W-Co-Al compound WCo<sub>4</sub>Al [F-43m] / PBEsol+DMFT / highest long-lived on-site d-electron moment in the paramagnetic (PM) phase 0.253 μB / maximum instantaneous local moment of a d shell 1.463 μB / quasiparticle mass enhancement 1/Z 1.410
nickel selenide (Ni<sub>4</sub>Se) [P-42<sub>1</sub>c] / PBEsol+DMFT / highest long-lived on-site d-electron moment in the paramagnetic (PM) phase 0.122 μB / maximum instantaneous local moment of a d shell 0.980 μB / quasiparticle mass enhancement 1/Z 1.641
RuF₂I₂ [Cmmm] / PBEsol+DMFT (remark: not the ground state) / highest long-lived on-site d-electron moment in the paramagnetic (PM) phase 0.711 μB / maximum instantaneous local moment of a d shell 1.602 μB / quasiparticle mass enhancement 1/Z 1.726
hafnium zirconium niobium selenide (HfZrNbSe<sub>6</sub>) [R3] / PBEsol+DMFT / highest long-lived on-site d-electron moment in the paramagnetic (PM) phase 0.326 μB / maximum instantaneous local moment of a d shell 1.704 μB / quasiparticle mass enhancement 1/Z 1.144
chromium cobalt palladium nitride (CrCo<sub>2</sub>PdN) [P4/mmm] / PBEsol+DMFT / highest long-lived on-site d-electron moment in the paramagnetic (PM) phase 3.053 μB / maximum instantaneous local moment of a d shell 3.413 μB
yttrium manganese copper arsenide (Y<sub>2</sub>MnCu<sub>4</sub>As<sub>3</sub>) [P-4m2] / PBEsol+DMFT / highest long-lived on-site d-electron moment in the paramagnetic (PM) phase 3.508 μB / maximum instantaneous local moment of a d shell 3.637 μB
magnesium rhodium cobalt carbide (MgRhCo<sub>2</sub>C) [P4/mmm] / PBEsol+DMFT / highest long-lived on-site d-electron moment in the paramagnetic (PM) phase 0.472 μB / maximum instantaneous local moment of a d shell 1.461 μB / quasiparticle mass enhancement 1/Z 2.085
Sr-Au-Ni compound SrAuNi<sub>4</sub> [P-6m2] / PBEsol+DMFT / highest long-lived on-site d-electron moment in the paramagnetic (PM) phase 0.431 μB / maximum instantaneous local moment of a d shell 1.003 μB / quasiparticle mass enhancement 1/Z 2.498